When ScGaSb2S6 (Pm) is calculated with r²SCAN (remark: doubtful: it relaxed to a cell whose proportions differ from the given one's by over 8%), the volume is 26 Å³ per atom.
When SrMg2Ti2O7 (Imm2) (-1% [100] uniaxial strain) is calculated with HSE06, the theoretical smallest direct gap is 4.633 eV.
When Hf2CS (R3m) is calculated with OFR2, the volume is 15 Å³ per atom.
When Ge6SiC (P3m1) (+1.5% biaxial strain in the (0001) plane, other dimensions held) is calculated with PET-OMAD-S (machine-learned potential) (remark: without LO-TO splitting), the highest zone-center phonon frequency is 606 cm⁻¹.